Crystal & System & Theory & Result \\
\hline
second transition state in the aqueous cleavage of the Si-Ge bond of Si(OSiH3)3-GeH3 (a cluster model of SiGe under its native oxide) by HF2⁻ & 3 further explicit waters, etchant at 1 mol/L, associative path; at this point: Si-Ge breaks & B3LYP-D4/C-PCM & Si–Ge_LG distance (LG: leaving group) 2.759 Å; imaginary frequency (absolute value) 120 1/cm \\
the first transition state in the aqueous cleavage of the Si-Ge bond of Si(SiH3)2(OH)-GeH3 (a cluster model of SiGe) by OH⁻ & 3 further explicit waters, etchant at 1 mol/L, direct path with no adduct; at this point: Si-O forms and Si-Ge breaks & B3LYP-D4/C-PCM & Si–Ge_LG distance (LG: leaving group) 2.426 Å; imaginary frequency (absolute value) 75 1/cm; bond-forming Si–O distance 2.555 Å; angle θ between the incipient bond and the bond to the leaving group (LG) 178 deg \\
first intermediate in the cleavage of the Si–Ge bond of the SiGe cluster model SiH$_{3}$-GeH$_{3}$ by HF$_{2}$⁻ in water & 3 further explicit waters, etchant at 1 mol/L, associative path; at this point: adduct & B3LYP-D4/C-PCM & Si–Ge_LG distance (LG: leaving group) 2.498 Å; Si–F distance to the incoming group 1.937 Å; ∠(new bond, bond to LG) 180 deg \\
second reaction intermediate of Si-Ge bond breaking in the wet etching of SiGe by aqueous OH⁻ (cluster model Si(GeH$_{3}$)(OH)$_{2}$-GeH$_{3}$) & 3 further explicit waters, etchant at 1 mol/L, associative path; at this point: with the bond broken and a new group on the center & B3LYP-D4/C-PCM & Si–Ge_LG distance (LG: leaving group) 4.137 Å \\
TS3 (SiF$_{3}$-GeH$_{3}$ + HF, Si–Ge cleavage path, SiGe cluster model, aq.) & 3 further explicit waters, etchant at 1 mol/L, associative path; at this point: Si-O forms and 2 H transfers & B3LYP-D4/C-PCM & Si–Ge_LG distance (LG: leaving group) 3.990 Å; imaginary frequency (absolute value) 522 1/cm \\
the intermediate in the aqueous oxidation of the Si-Ge bond of SiH(OH)2-GeH3 (a cluster model of SiGe) by HO2⁻ & 3 further explicit waters, etchant at 1 mol/L, multistep oxidation; at this point: adduct & B3LYP-D4/C-PCM & Si–Ge_LG distance (LG: leaving group) 2.454 Å \\
intermediate in the aqueous cleavage of the Si-Ge bond of SiH2(GeH3)-GeH3 (a cluster model of SiGe) by water (helped by HF) & 3 further explicit waters, etchant at 1 mol/L, direct path with no adduct; at this point: with the bond broken and a new group on the center & B3LYP-D4/C-PCM & Si–Ge_LG distance (LG: leaving group) 4.207 Å; Si–O distance to the incoming group 1.689 Å; ∠(new bond, bond to LG) 44 deg \\
the first intermediate in the aqueous cleavage of the Si-Ge bond of Si(GeH3)3-GeH3 (a cluster model of SiGe) by HF2⁻ & 3 further explicit waters, etchant at 1 mol/L, associative path; at this point: adduct & B3LYP-D4/C-PCM & Si–Ge_LG distance (LG: leaving group) 2.397 Å; Si–F distance to the incoming group 1.962 Å; ∠(new bond, bond to LG) 84 deg \\